formula; symmetry; system; functional; remark; highest optical phonon frequency at Γ [1/cm]
zinc silicide (Zn₄Si); #229; -; GGA-PBEsol; without LO-TO splitting; 378
AgHS; #39; (100)-plane biaxial strain: -1.5%; r2SCAN+D3(BJ); "doubtful: it relaxed to a cell whose proportions differ from the given one's by over 8%; without LO-TO splitting"; 2427
In₂Al₂PSb₂As; #5; -; r²SCAN; without LO-TO splitting; 383
potassium lanthanum sulfide (KLaS₂); #166; -; GGA-PBEsol; without LO-TO splitting; 238